Computed values

Crystal, Symmetry, System, Method, Remark, Ionisation energy [eV]
BaGdO3(10-10), "R-3c, #167", t_film = 5.3 Å, HSE06 hybrid DFT, -, 5.3
BaC2(010), "C2/c, #15", t_film = 7.1 Å, r2SCAN meta-GGA, "doubtful: the cells may differ in a second way, such as a distortion that only some of them made, so their differences needn't come from the stated change", 4.1
BiIn3Se6(010), "P21/m, #11", t_film = 8.3 Å, r²SCAN+rVV10, -, 6.1
NaIO3(100), "Pnma, #62", t_film = 12.8 Å, HSE06 hybrid DFT, -, 7.9
CdZn4Se2Te3(11-20), "R3m, #160", t_film = 8.4 Å, HISS, -, 6.2
InAl2AsSb2(010), "Imm2, #44", t_film = 12.9 Å, HISS+SOC, -, 5.5
RbTlI2(11-20), "R3m, #160", t_film = 9.8 Å, HISS, -, 5.9
Sn4GeSe5, I4, "(100) surface, 13.9 Å film", r2SCAN meta-GGA, -, 4.5